Calculated properties

Formula, Symmetry, Case, Functional, Remark, Result
CrSO₄F, No. 15, -, r2SCAN+U, -, E_f -2.04 eV/atom
ZnCuLaP₂, No. 156, -, r²SCAN, without LO-TO splitting, highest phonon wavenumber at q = 0 (without LO–TO splitting) 330 cm⁻¹
TeSe2, R-3m, holes, HSE06 + spin-orbit coupling, -, Seebeck coefficient α for a doping density of 1e+18/cm³ at room temperature 492 μV K⁻¹; Seebeck coefficient α for a doping density of 1e+19/cm³ at room temperature 326 μV K⁻¹; Seebeck coefficient α for a doping density of 1e+20/cm³ at room temperature 200 μV K⁻¹; Seebeck coefficient α for a doping density of 1e+21/cm³ at room temperature 70 μV K⁻¹
ZnBaSiO₄, No. 173, holes, r2SCAN + spin-orbit coupling, "The holes are so heavy that they may hop rather than move in bands, which the calculation assumes", Seebeck coefficient α for a doping density of 1e+18/cm³ at 900 K 875 μV K⁻¹; Seebeck coefficient α for a doping density of 1e+19/cm³ at 900 K 676 μV K⁻¹; Seebeck coefficient α for a doping density of 1e+20/cm³ at 900 K 478 μV K⁻¹; Seebeck coefficient α for a doping density of 1e+21/cm³ at 900 K 281 μV K⁻¹
LuSF, No. 166, absolute temperature 600 K, r²SCAN, -, third-order force as a percentage of the second-order force for classical thermal displacements 24; percentage contribution of four-phonon processes to the scattering of heat-carrying phonons 13; percentage contribution of tunneling to thermal conductivity 9
Bi₄Ba₈O₁₇, No. 1, -, r2SCAN + spin-orbit coupling, "The undoped crystal's own electrons and holes change the coefficient by 10 μV/K or more up to 10¹⁸ per cm³ at 900 K, and the second set's often at heavier doping and lower temperature too. Those values hang on the gap, and on giving electrons and holes the same relaxation time. r2SCAN usually makes a gap too narrow. HSE06 gives these bands a gap of 1.60 eV", "undoped electrical conductivity over relaxation time along the best-conducting direction at 600 K 0.00019 ×10¹⁸ per Ω m s; undoped electrical conductivity over relaxation time along the best-conducting direction at 900 K 0.011 ×10¹⁸ per Ω m s; electrical conductivity divided by relaxation time (undoped, second-best conducting axis, 600 K) 0.00018 ×10¹⁸ per Ω m s; electrical conductivity divided by relaxation time (undoped, second-best conducting axis, 900 K) 0.011 ×10¹⁸ per Ω m s; undoped σ/τ along the least conducting axis at 600 K 3.4e-07 ×10¹⁸ per Ω m s; undoped σ/τ along the least conducting axis at 900 K 1.9e-05 ×10¹⁸ per Ω m s"
InZnMg₁₄, No. 123, -, r²SCAN, -, maximum phonon energy 35 meV
CuNaTe, No. 129, -, HSE06, -, high-frequency dielectric constant ε_∞ 6.85; real part of the refractive index 2.62; birefringence Δn 0.223; reflectivity below the band gap 0.200; α_e 10.7 Å³ per formula unit
MgSr₂BaSi₂O₈, No. 164, -, r²SCAN, -, averaged Ba self-IFC 98 N/m; averaged Sr self-IFC 120 N/m; averaged Mg self-IFC 170 N/m; averaged Si self-IFC 751 N/m; averaged O self-IFC 263 N/m
LiPdIn2, Fm-3m, -, r²SCAN, -, frequency of the most intense Raman mode 125 cm⁻¹
Al, -, -, r²SCAN, -, average linear coefficient of thermal expansion (CTE) at 1000 K 19.1 ppm/°C
Sr2NiTeO6, I4/m, -, r2SCAN+U, -, E_f -2.23 eV/atom